With r2SCAN on r2SCAN+rVV10 geometries, we obtain for a surface Ru atom (bonded to 2 O and 9 Ru, and to Ti of the adsorbate; 1.3 Å below the adsorbate-free surface's top heavy atom) beside the adsorbed product of the step TiCl4 → TiCl3* + Cl* on Ru(0001) with one hcp-bound O atom per four top-layer Ru atoms (2×2 periodicity) (coverage 0.99 per nm²) (remark: the product may have lower forms) a ground-state q_Bader(Ru) of 0.24 e and a q_Bader(Ru) with the core hole (hole charge included) of -0.07 e.